Simulation summary

With DFT (r2SCAN), we obtain for YCr6Ge6 in Amm2 an elastic constant (C44) of 79.3 GPa, an elastic constant (C55) of 85.1 GPa and an elastic constant (C66) of 85.7 GPa.